DFT-r2SCAN predicts that LiLu2CH3 (P63/mmc) has a theoretical band gap of 0.00 eV. DFT-HSE06 predicts that CoReSi3 (Pbcn) has a theoretical band gap of 0.29 eV. HSE06+D3 predicts that O5SiSrTi (C2/c) has a theoretical band gap of 4.67 eV. r²SCAN+rVV10 predicts that Er4F21INa3O3Rb7 (R3m) (remark: 4f levels left out) has a theoretical band gap of 5.54 eV. DFT-HSE06 predicts that O2Sc2Te (C2/c) has a theoretical band gap of 1.64 eV. DFT-r2SCAN predicts that NiCuGa4 (P4/mmm) has a theoretical band gap of 0.00 eV. DFT-HSE06 gives O4SeTe (Pnma) a theoretical band gap of 4.48 eV. G0W0 with spin-orbit coupling gives RbNa2Sc(PO4)2 (P-3m1) a theoretical band gap of 7.97 eV.